Calculated properties

Within rev-vdW-DF2, OH adsorbed on Rh(111) precovered with 1.3 (Cp) per nm² (1.57 nm² cell) is found to have a minimum adsorbate–surface O–Rh distance of 2.13 angstrom and an intramolecular O–H bond length of the adsorbed species of 0.98 angstrom.